First-principles data

When SrCa₄MgO₆ (C2/m) is calculated with vdW-DF-cx (remark: doubtful: it includes the strain energy of another functional's geometry), the energy of mixing from SrCa5O6 and SrMg5O6 in the C2/m structure is 27.39 meV/atom.